SnGe2S6 (Ccce, No. 68) by vdW-DF3-opt2 => formation energy per atom -0.3 eV/atom
Ga2Ca3N4 (C2/c, No. 15) by DFT-r2SCAN => formation energy per atom -0.9 eV/atom